First-principles data

HSE06 gives the MgY2HfO6(010) surface (space group P21/c) (11.3 Å thick film) an ionization potential (IP) of 6.80 eV.
r²SCAN predicts that the Au3Cu2(001) surface (space group C2/m) (8.9 Å thick film) has a surface energy σ of 1.15 J m⁻². Measurements on Cu0.4Au0.6 (alloy) find a mean surface energy of 0.91 J/m² (1123 K).